Formula, Symmetry, System, Method, Remark, Result
ordered Zr₀.₅Ti₀.₅FeIrAl, P4̄m2, "substitutional Ru impurity at the Fe site, substituted fraction x = 1/8", PET-OMat-S (machine-learned potential), -, substitution energy E_sub -0.71 eV
(100) Y₂Pt₂Sn surface, P4/mbm, film thickness 7.6 Å, DFT-LDA, -, work function 3.70 eV
WPt₂Ni₂, C2/m, "neutral interstitial H, 30-atom supercell, elemental reference states", DFT-LDA, doubtful: it includes the strain energy of another functional's geometry, defect formation energy -0.32 eV
Sc₄RhZnGa₂, R3̄m, "neutral vacant Zn site, supercell size: 32 atoms", DFT-LDA, -, density of states within about 0.4 eV of the Fermi energy 0.636 states/eV per atom